First-principles data

Compound; Space group; System; experiment; Functional; Remark; Result
diamond cubic elemental silicon; Fd-3m, no. 227; Si(i)-Bi(Si) complex, charge +1, Cs symmetry, atom: the defect's Si, with 6 Si and 1 Bi as neighbours; -; RPBE at r2SCAN's lattice; -; Einstein frequency along the stiffest axis (all other atoms fixed, 64-site supercell, single k-point) 307 cm-1
clean Ru(0001) compared with amorphous SiO2 with an OH density of 4.1 nm⁻²; -; "initial uptake of tricarbonyl(trimethylenemethane)ruthenium after the inhibitor N,N-dimethylaniline (100 Pa; a layer with a one-molecule gap in each cell wherever it stays), 10 Pa precursor partial pressure"; -; transition-state theory on optB88-vdW//r2SCAN+rVV10 (no better than guessing on published processes); "r2SCAN+rVV10 missed its lab check on sticking probabilities; first steps on ideal surfaces, not a film's selectivity; one patch of a glass that a learned potential made; the reference surface relaxed to a lower form; the slab has a lower form; this approach missed its lab check on selectivity; uptake on Ru(0001) may be too high"; lg of the substrate-to-substrate uptake rate ratio, Ru(0001) divided by SiO2, T = 150 °C 4.6
a-InGaZnO (In:Ga:Zn = 5:1:3); -; "In atom (bonded to 6 O; 3.91 Å from the defect) at an O vacancy holding two H (charge 0; as two H on metals; the missing O was bonded to 2 In and 1 Zn; nearest metals In at 2.1 Å, In at 2.1 Å, Zn at 2.2 Å, In at 3.2 Å and Zn at 3.2 Å)"; -; LAK on r2SCAN geometries; "such values missed their lab check, which had only other elements; a learned potential made the glass"; C_Q (e²qQ/h) of ¹¹⁵In -225 MHz
TiN (100), bare; -; "bis(ethylcyclopentadienyl)ruthenium adsorbed on a full inhibitor layer of 1-hexyne (bound by BuCCH → C6H9* + ½ H2; 5.6 per nm²), supercell area 1.78 nm², p_gas = 10 Pa"; -; transition-state theory on r2SCAN+rVV10; "not checked against measurements; with estimated vibrations"; log10 of the fractional coverage of physisorbed or chemisorbed intact molecules in equilibrium with the gas at 250 °C, not counting reactions -10.0
NiAl; Pm-3m; free-standing 0.72 nm thick (100) film, 5 atomic layers, both faces Al-terminated, 300 K, current along [010]; -; r²SCAN; "not checked against measurements; a slightly lower magnetic state may exist"; "Sharvin conductance per unit width 11.1 G₀/nm; area-normalized ballistic conductance 1.20 ×10¹⁵ S/m²; ballistic conductance per unit area relative to bulk 1.22; conductivity relative to bulk at the same constant relaxation time 1.10"
InGaZnO4 (amorphous, low density, 5.24 g/cm³); -; "O atom (bonded to 2 Ga and 1 Zn; 2.64 Å from the defect) at interstitial H (charge -1; as a hydroxyl; nearest metals Zn at 2.5 Å, Ga at 2.7 Å, In at 2.9 Å, Ga at 3.3 Å and Ga at 3.6 Å)"; -; LAK on r2SCAN geometries; "such values missed their lab check; a learned potential made the glass; metals trap two of the electrons, and in HSE06 such forms are almost never as stable as charge +1; includes a lasting rearrangement of the glass"; ¹⁷O C_Q 3.48 MHz
4H-SiC(0001) slab whose top-layer Si atoms are each capped with a single H; -; etch step (*C)3SiH + H2O(g) + H2O(g) → (*C)3Si(OH) + H2(g) + H2O(g) (H2O replacing H, with a second H2O as the proton's relay), 0.98 nm² surface cell; -; RPBE//r2SCAN+rVV10; "r2SCAN+rVV10 missed its lab check on barriers; on the hexagonally stacked one of this polytype's two terraces"; "E_a (from the adsorbed state) 1.85 eV; E_TS (relative to separated reactants) 1.75 eV; transition-state energy relative to the adsorbed products 2.42 eV"
hydroxylated monoclinic HfO2(001), with 7.6 bridging OH per nm²; -; reaction O-H* + GaMe3 → O-GaMe2* + CH4 (first ligand exchange), 1.06 nm² cell; -; r2SCAN+rVV10; -; length of the newly formed Ga–O bond in the product 1.95 Å
reactant complex for gas-phase oxidative addition of SiH2Cl2 to Ru(CH2CHCH2)2 to give RuH(CH2CHCH2)2(SiHCl2); -; spin-zero state; -; PBE0-D3(BJ)//ωB97X-D3(BJ); not checked against measurements; ΔH(298 K) relative to separated reactants -106.7 kJ/mol
h-boron nitride; -; Si(N) center; "BN (h-BN, P63/mmc): defect level below the conduction band = 1.2 eV (film, for Si, donor, approximate, measured above 700 K, temperature-dependent resistivity); BN (hexagonal, P63/mmc): defect level below the conduction band = 1.2 eV (film, for Si, donor, measured above 700 K, temperature-dependent resistivity)"; DD-RSH-CAM; this method missed its lab check; "trap level E_t − E_v (+/3+) 0.91 eV; trap depth E_c − E_t (+/3+) 5.82 eV; trap level E_t − E_v (0/+) 2.69 eV; trap depth E_c − E_t (0/+) 4.04 eV; trap level E_t − E_v (−/0) 3.70 eV; trap depth E_c − E_t (−/0) 3.03 eV"
one Zr atom on free-standing pristine monolayer 1T-SnS2; -; -; -; HSE06+rVV10 on r2SCAN+rVV10 geometries; "the same calculation in r2SCAN+rVV10 missed its lab check; may not be converged"; "binding strength at the deepest site, measured from the isolated atom (positive if bound) 8.49 eV; energy at the penetration transition state, referenced to the free atom -5.02 eV"
Cu_n (n = 6) on O-precovered Mo(110) (½ ML O in threefold hollows, 2×1 periodicity); -; no chemical reaction with the support; -; PBEsol; "the same calculation in r2SCAN+rVV10 missed its lab check; a larger cell may hold a lower, longer shape"; energy of the heaped or upright form less the flat-lying form 0.17 eV